Simulation summary

1. dissociative attachment of a free electron to SiClI (gas phase, products SiCl⁻ and I): ωB97M-V//ωB97X-D3(BJ) (remark: not checked against measurements) thermochemical threshold at 0 K 1.81 eV
2. Cl⁺ fragment ion production via e⁻ + Sb(CF3)Cl2 → Sb(CF3)Cl + Cl⁺ + 2e⁻ in the gas phase: PBE0-D3(BJ)//ωB97X-D3(BJ) (remark: not checked against measurements) thermochemical threshold at 0 K 16.31 eV